First-principles data

rutile GeO2 (P42/mnm), N on O's site next to a vacancy of O, charge +2, spin 1/2, about C2v symmetry, nucleus: Ge with 5 O at 1.85 to 1.87 Å and 1 N at 2.11 Å, 2.11 Å from the atom with the most spin; PBEsol on HSE06 geometries; ⁷³Ge NQCC (eQV_zz/h) 17.8 MHz; atomic spin population (Voronoi partitioning) -0.005 electrons